{"compound": "elemental silicon (Si)", "space_group": "Fd3̄m, no. 227", "system": "under uniaxial tension along [211], all other stress components relaxed", "method": "RPBE", "remark": "the same calculation in r2SCAN missed its lab check", "ideal strength in tension (first peak of the true stress vs. strain curve) [GPa]": 19.1}
{"compound": "aluminium nitride (AlN)", "space_group": "P6₃mc, no. 186", "system": "hexagonal wurtzite, uniaxial [21̄1̄0] tension superimposed on a constant hydrostatic tensile preload of 2 GPa, other stresses relaxed, stress and strain zeroed after preloading", "method": "DFT-PBEsol", "remark": "not checked against measurements", "ideal strength in tension (first peak of the true stress vs. strain curve) [GPa]": 32.3, "engineering strain corresponding to the ideal tensile strength [%]": 16.4}